| Formula | Symmetry | Case | Method | Result |
|---|---|---|---|---|
| GaTeS | Cmcm | pressurized to 4.5 GPa | PBEsol | lowest zone-center optical phonon frequency (negative if imaginary) -108.2 cm^-1 |
| hcp Ag | - | (11-20)-plane biaxial strain: +1% | r2SCAN | DOS within ~0.2 eV of E_F 0.267 states/eV per atom; ⟨v_F⟩ 14.36 10⁵ m/s; elastic strain energy 1.441 meV atom⁻¹; avg. in-plane stress (+ = tension) 1.496 GPa |
| La2Zr2O5Te2 | I4/mmm | at 3 GPa | MACE-MPA-0+D3(BJ) (machine-learned potential) | volume per atom 19.7 Å3/atom |
| ordered Sc0.5Al0.5N | R-3m | (0001)-plane biaxial strain: +2% | r2SCAN | lattice strain perpendicular to the (0001) planes -0.631 % |